Simulation summary

We ran DFT (r2SCAN) on sodium pentasulfide(010) surface (space group Pnma) and found that its E_vac − E_VBM is 5.4 eV.
We ran r2SCAN+DMFT at 600 K with a fixed double counting, paramagnetic on YCo₄Cu (space group P-6m2) (double counting: fixed, bands: r2scan, kelvin: 600) and found that its paramagnetic DMFT band gap is 0.0 eV, its largest persistent on-site moment along one axis in the paramagnetic DMFT solution is 0.46 Bohr magnetons and its largest instantaneous local magnetic moment along one axis from DMFT is 1.50 Bohr magnetons.
We ran DFT (r2SCAN) on Ca₂PdSi (space group Pmc2₁) (spin-restricted) and found that its ΔH_f is -0.7 eV atom⁻¹.
We ran DFT (r2SCAN) on PbNiF₆ (space group Fm-3m) and found that its computed smallest direct gap is 0.96 eV.
When Mn₂Sc₂Se₅ (space group P-1) is calculated with r2SCAN+rVV10, the net spin moment is 0.0 Bohr magnetons per atom.
We ran r2SCAN+U on Ti2WO6 (space group P21/c) and found that its ΔH_f is -2.9 eV atom⁻¹.
We ran r2SCAN+U on AgMnFeO₄ (space group P2/c) and found that its shear modulus is 27 GPa and its Young's modulus (Y) is 75 GPa.
When Sr₃Sc₂O₆ (space group R-3c) is calculated with hybrid DFT (HSE06), the ΔH_f is -3.2 eV atom⁻¹.
When Sn₂Si (space group P-3m1) is calculated with DFT (r2SCAN), the crystallographic density D_x is 4.91 g/cc, the decomposition energy (negative if stable) is 212 meV/atom, the cohesive energy per atom is 3.52 eV atom⁻¹ and the electronic density of states at the Fermi level N(E_F) is 0.09 per eV per atom.
When strontium carbide (space group P2) is calculated with DFT (PBEsol), the bulk modulus B_0 is 63 GPa.
We ran DFT (r2SCAN) on Y₂PtZrO₆ (space group C2/m) and found that its ΔH_f is -3.1 eV atom⁻¹.
When Fe3(PO4)(OH)6·3H2O (space group Cmc21) is calculated with r2SCAN+U+rVV10, the maximum on-site magnetic moment is 4.04 Bohr magnetons, the magnetic polarization J is 0.23 T and the lowest energy among non-FM spin configurations, referenced to FM is -89 meV per magnetic atom.